Computed values

| Compound | Symmetry | System | Functional | Remark | Result |
|---|---|---|---|---|---|
| ordered PbSe0.75Te0.25 | Imm2, no. 44 | - | GW (G₀W₀@HSE06) | - | calculated band gap 1.57 eV |
| Ga2NAs | P3m1, no. 156 | (11-20) biaxial strain, ε = +0.5% | SevenNet-0 (machine-learned potential) | - | lowest optical phonon at the zone centre (negative if imaginary) 42.65 cm⁻¹ |
| Zn3BeTe4 | P-43m, no. 215 | (111) biaxial strain, ε = +0.75% | GGA-PBEsol | - | static dielectric constant 10.8 |
| AlRh4Ti5 | P4/mmm, no. 123 | - | GGA-PBEsol | - | formation energy -0.65 eV per atom |
| TaLa2KS4O2 | P-1, no. 2 | - | r²SCAN | doubtful | hole mass (harmonic mean over directions) 2.170 m_e |
| BaLi4As2 | R-3m, no. 166 | - | GGA-PBEsol | - | bulk modulus 38 GPa |
| PtK2As2 | Cmcm, no. 63 | - | r²SCAN | - | lowest optical phonon at the zone centre (negative if imaginary) 22.69 cm⁻¹ |
| Au4Pt4Rh | I4/mmm, no. 139 | - | GGA-PBEsol | - | transverse speed of sound in a polycrystal 1.645 km/s; elastic Debye temperature 221.2 K |
| Ni9Mo2Ti | Fmmm, no. 69 | - | GGA-PBEsol | - | density of states within about 0.4 eV of the Fermi level 0.685 states/eV per atom; shear modulus (Hill average) 107.2 GPa; Young's modulus (Hill average) 280.5 GPa; Poisson's ratio (Hill average) 0.308; longitudinal speed of sound in a polycrystal 6.442 km/s; transverse speed of sound in a polycrystal 3.391 km/s |
| Mo2Ru2CoIrSi6 | Fmm2 | - | GGA-PBEsol | without LO-TO splitting | highest zone-center phonon 378 cm⁻¹ |
| Ba3Hf2SnO9 | P-3m1 | - | r²SCAN | - | lowest optical phonon at the zone centre (negative if imaginary) 94.79 cm⁻¹; mean lattice thermal conductivity at 300 K 7.667 W/(m K); lattice thermal conductivity across the c axis at 300 K 7.795 W/(m K); lattice thermal conductivity along the c axis at 300 K 7.412 W/(m K); mean lattice thermal conductivity at 300 K with a single isotope of each element 7.712 W/(m K) |
| Si5C | Imm2 | - | GGA-PBEsol | - | formation energy 0.12 eV per atom |
| Ti3Si | I4/mmm, no. 139 | - | WC | - | density of states within about 0.2 eV of the Fermi level 0.937 states/eV per atom; mean Fermi velocity 2.553 10⁵ m/s |
| In2Ga2As3P | C2 | - | r2SCANh | doubtful: it includes the strain energy of another functional's geometry | energy of mixing from InGaP2 and InGaAs2 in the I-42d structure 3.155 meV/atom |
| Ti2WIn | P4/mmm | - | MS2 | - | density of states within about 0.2 eV of the Fermi level 0.607 states/eV per atom; mean Fermi velocity 3.576 10⁵ m/s |
| Zn2La2AsSbO2 | P4mm, no. 99 | - | MACE-MPA-0 (machine-learned potential) | - | shear modulus (Hill average) 29.09 GPa; Young's modulus (Hill average) 76.55 GPa; elastic constant C11 130.9 GPa; elastic constant C12 45.31 GPa; elastic constant C13 49.77 GPa; elastic constant C33 84.18 GPa |
| Li2BaTe2 | I4/mmm, no. 139 | - | GGA-PBEsol | - | elastic Debye temperature 212.5 K |
| Ca2As2O7 | C2/m | on the lattice of Ca2Ta2O7 | HSE | - | calculated band gap 4.96 eV |
| MoGeO2 | R-3m | -2% uniaxial strain along [11-20] | HSE | doubtful | density of states within about 0.2 eV of the Fermi level 0.279 states/eV per atom |
| CrRu2Pb | R-3m | - | HSE | - | largest spin moment on one atom 3.089 μB |
| Al3CuTi2 | P3m1, no. 156 | - | DFT-LDA | doubtful: it includes the strain energy of another functional's geometry | formation energy -0.10 eV per atom |
| GaNaSTe | Cc, no. 9 | - | GGA-PBEsol | - | volume 27.2 Å³ per atom |
| BaLiP | P-6m2, no. 187 | - | r²SCAN | - | formation energy -1.06 eV per atom |
| Cu2TeI3Br3 | P1 | - | PET-OMat-S+D3(BJ) (machine-learned potential) | - | volume 30.7 Å³ per atom |